Simulation summary

wurtzite Al0.67Sc0.33N co-doped with 2.08% C and 2.08% O on the anion sublattice (0 GPa, Al32Sc16CN46O quasirandom supercell, single configuration) was studied in r2SCAN+rVV10, where its static k value perpendicular to the c-axis at fixed strain equals 9.48 and its clamped static relative permittivity along the c axis equals 13.50.
Within DFT (r2SCAN), wurtzite-type Ga0.75Sc0.25N with boron substituted on 4.17% of the cation sites (0 GPa, Ga34Sc12B2N48 quasirandom supercell, single configuration) (remark: not checked against measurements) is found to have a static k value perpendicular to the c-axis at fixed strain of 10.70 and a clamped static relative permittivity along the c axis of 13.19.
Within DFT (PBEsol), wurtzite GaN co-doped with Mg on 2.08% of cation sites and O on 2.08% of anion sites (0 GPa, Ga47MgN47O quasirandom supercell, single configuration) (remark: not checked against measurements) is found to have a static k value perpendicular to the c-axis at fixed strain of 10.09 and a clamped static relative permittivity along the c axis of 11.22.
Within DFT (PBEsol), AlN (wurtzite), Ca content 4.17% and Ge content 4.17% of cation sites (0 GPa, Al44Ca2Ge2N48 quasirandom supercell, single configuration) is found to have a static k value perpendicular to the c-axis at fixed strain of 8.56 and a clamped static relative permittivity along the c axis of 10.15.
Within hybrid DFT (HSE06), wurtzite ZnO with Ti on 4.17% of the cation sites and compensating vacancies on 4.17% of the cation sites (stress-free, one quasi-random Zn44Ti2O48 cell) (remark: not checked against measurements) is found to have a static k value perpendicular to the c-axis at fixed strain of 8.29 and a clamped static relative permittivity along the c axis of 9.98.
wurtzite Al0.75Sc0.25N with Hf on 6.25% of the cation sites and compensating vacancies on 2.08% of the cation sites ((0001) film at -2% biaxial strain, one quasi-random Al32Sc12Hf3N48 cell) was studied in DFT (PBEsol) (remark: not checked against measurements), where its static k value perpendicular to the c-axis at fixed strain equals 9.86 and its clamped static relative permittivity along the c axis equals 14.61.
wurtzite Al0.75Sc0.25N with Y on 16.7% of the cation sites ((0001) film at -1% biaxial strain, one quasi-random Al28Sc12Y8N48 cell) was studied in DFT (r2SCAN) (remark: not checked against measurements), where its static k value perpendicular to the c-axis at fixed strain equals 10.25 and its clamped static relative permittivity along the c axis equals 13.73.
Within DFT (r2SCAN), wurtzite-type GaN with indium substituted on 33.3% of the cation sites (0 GPa, Ga32In16N48 quasirandom supercell, single configuration) (remark: not checked against measurements) is found to have a static k value perpendicular to the c-axis at fixed strain of 10.78 and a clamped static relative permittivity along the c axis of 11.97.
Within hybrid DFT (HSE06), AlN (wurtzite), B content 4.17% and Lu content 4.17% of cation sites (0 GPa, Al44B2Lu2N48 quasirandom supercell, single configuration) is found to have a static k value perpendicular to the c-axis at fixed strain of 8.23 and a clamped static relative permittivity along the c axis of 9.55.
wurtzite Al0.75Sc0.25N doped with Ti (18.8% of cation sites), charge-compensated by cation vacancies (6.25% of cation sites) (0 GPa, Al24Sc12Ti9N48 quasirandom supercell, single configuration) was studied in hybrid DFT (HSE06), where its static k value perpendicular to the c-axis at fixed strain equals 10.97 and its clamped static relative permittivity along the c axis equals 21.18.
Within r2SCAN+rVV10, wurtzite-type AlN with scandium substituted on 25% of the cation sites ((0001) film, 0% epitaxial strain, one Al36Sc12N48 SQS supercell) (remark: not checked against measurements) is found to have a static k value perpendicular to the c-axis at fixed strain of 9.03 and a clamped static relative permittivity along the c axis of 11.97.
wurtzite AlN with Hf on 2.08% of the cation sites and C on 2.08% of the anion sites (stress-free, one quasi-random Al47HfCN47 cell) was studied in r2SCAN+rVV10, where its static k value perpendicular to the c-axis at fixed strain equals 7.96 and its clamped static relative permittivity along the c axis equals 10.16.
Within r2SCAN+rVV10, wurtzite GaN with Be on 12.5% of the cation sites and Hf on 12.5% of the cation sites (stress-free, one quasi-random Ga36Be6Hf6N48 cell) (remark: not checked against measurements) is found to have a static k value perpendicular to the c-axis at fixed strain of 10.55 and a clamped static relative permittivity along the c axis of 13.54.
AlN (wurtzite), Mg content 25% and Ta content 12.5% of cation sites ((0001) film, -1% epitaxial strain, one Al30Mg12Ta6N48 SQS supercell) was studied in DFT (r2SCAN) (remark: not checked against measurements), where its static k value perpendicular to the c-axis at fixed strain equals 8.76 and its clamped static relative permittivity along the c axis equals 10.82.
wurtzite AlN doped with Ge (12.5% of cation sites), charge-compensated by cation vacancies (4.17% of cation sites) (0 GPa, Al40Ge6N48 quasirandom supercell, single configuration) was studied in hybrid DFT (HSE06), where its static k value perpendicular to the c-axis at fixed strain equals 8.06 and its clamped static relative permittivity along the c axis equals 9.65.
Within DFT (r2SCAN), wurtzite-type ZnO with magnesium substituted on 50% of the cation sites ((0001) film, -2% epitaxial strain, one Zn24Mg24O48 SQS supercell) (remark: not checked against measurements) is found to have a static k value perpendicular to the c-axis at fixed strain of 6.56 and a clamped static relative permittivity along the c axis of 7.33.
Within DFT (PBEsol), wurtzite Al0.75Sc0.25N co-doped with Zn on 2.08% of cation sites and O on 2.08% of anion sites (0 GPa, Al35Sc12ZnN47O quasirandom supercell, single configuration) is found to have a static k value perpendicular to the c-axis at fixed strain of 9.67 and a clamped static relative permittivity along the c axis of 12.75.
Within DFT (r2SCAN), wurtzite-type AlN with gallium substituted on 50% of the cation sites (0 GPa, Al24Ga24N48 quasirandom supercell, single configuration) is found to have a static k value perpendicular to the c-axis at fixed strain of 8.65 and a clamped static relative permittivity along the c axis of 9.78.
Within r2SCAN+rVV10, wurtzite-type GaN with lutetium substituted on 41.7% of the cation sites (0 GPa, Ga28Lu20N48 quasirandom supercell, single configuration) (remark: not checked against measurements) is found to have a static k value perpendicular to the c-axis at fixed strain of 10.62 and a clamped static relative permittivity along the c axis of 13.10.
Within DFT (LDA), wurtzite-type AlN with lanthanum substituted on 8.33% of the cation sites ((0001) film, -2% epitaxial strain, one Al44La4N48 SQS supercell) (remark: not checked against measurements) is found to have a static k value perpendicular to the c-axis at fixed strain of 9.64 and a clamped static relative permittivity along the c axis of 11.54.
AlN (wurtzite), Mg content 16.7% and Ta content 8.33% of cation sites ((0001) film, -2% epitaxial strain, one Al36Mg8Ta4N48 SQS supercell) was studied in DFT (LDA) (remark: not checked against measurements), where its static k value perpendicular to the c-axis at fixed strain equals 8.64 and its clamped static relative permittivity along the c axis equals 10.27.
Within DFT (LDA), O-substituted wurtzite AlN (anion-site fraction 6.25%) with compensating cation vacancies (cation-site fraction 2.08%) ((0001) film under +2% biaxial epitaxial strain, Al47N45O3 cell) (remark: not checked against measurements) is found to have a static k value perpendicular to the c-axis at fixed strain of 8.16 and a clamped static relative permittivity along the c axis of 10.35.
wurtzite Al0.67Sc0.33N with 18.8% Zn on the cation sublattice compensated by V_N on 6.25% of N sites (0 GPa, Al23Sc16Zn9N45 quasirandom supercell, single configuration) was studied in DFT (r2SCAN), where its static k value perpendicular to the c-axis at fixed strain equals 9.67 and its clamped static relative permittivity along the c axis equals 14.65.
Within hybrid DFT (HSE06), wurtzite GaN with B on 8.33% of the cation sites (stress-free, one quasi-random Ga44B4N48 cell) (remark: not checked against measurements) is found to have a static k value perpendicular to the c-axis at fixed strain of 9.44 and a clamped static relative permittivity along the c axis of 10.59.
wurtzite AlN co-doped with Be on 4.17% of cation sites and O on 4.17% of anion sites (0 GPa, Al46Be2N46O2 quasirandom supercell, single configuration) was studied in DFT (PBEsol), where its static k value perpendicular to the c-axis at fixed strain equals 8.34 and its clamped static relative permittivity along the c axis equals 9.77.
wurtzite Al0.83Sc0.17N with La on 4.17% of the cation sites (stress-free, one quasi-random Al38Sc8La2N48 cell) was studied in r2SCAN+rVV10, where its static k value perpendicular to the c-axis at fixed strain equals 9.51 and its clamped static relative permittivity along the c axis equals 11.73.
Within DFT (PBEsol), wurtzite-type AlN with scandium substituted on 16.7% of the cation sites (0 GPa, Al40Sc8N48 quasirandom supercell, single configuration) is found to have a static k value perpendicular to the c-axis at fixed strain of 9.14 and a clamped static relative permittivity along the c axis of 11.66.
wurtzite GaN with 18.8% Mg on the cation sublattice compensated by V_N on 6.25% of N sites (0 GPa, Ga39Mg9N45 quasirandom supercell, single configuration) was studied in hybrid DFT (HSE06) (remark: not checked against measurements), where its static k value perpendicular to the c-axis at fixed strain equals 9.02 and its clamped static relative permittivity along the c axis equals 10.02.
Within r2SCAN+rVV10, GaN (wurtzite), Zn content 16.7% and Ta content 8.33% of cation sites (0 GPa, Ga36Zn8Ta4N48 quasirandom supercell, single configuration) (remark: not checked against measurements) is found to have a static k value perpendicular to the c-axis at fixed strain of 10.53 and a clamped static relative permittivity along the c axis of 11.79.
Within hybrid DFT (HSE06), wurtzite GaN co-doped with Be on 8.33% of cation sites and O on 8.33% of anion sites (0 GPa, Ga44Be4N44O4 quasirandom supercell, single configuration) (remark: not checked against measurements) is found to have a static k value perpendicular to the c-axis at fixed strain of 9.71 and a clamped static relative permittivity along the c axis of 10.37.
wurtzite GaN doped with Si (12.5% of cation sites), charge-compensated by cation vacancies (4.17% of cation sites) (0 GPa, Ga40Si6N48 quasirandom supercell, single configuration) was studied in hybrid DFT (HSE06) (remark: not checked against measurements), where its static k value perpendicular to the c-axis at fixed strain equals 9.29 and its clamped static relative permittivity along the c axis equals 10.29.
Within DFT (PBEsol), wurtzite GaN with Er on 16.7% of the cation sites (stress-free, one quasi-random Ga40Er8N48 cell) (remark: not checked against measurements) is found to have a static k value perpendicular to the c-axis at fixed strain of 10.91 and a clamped static relative permittivity along the c axis of 12.80.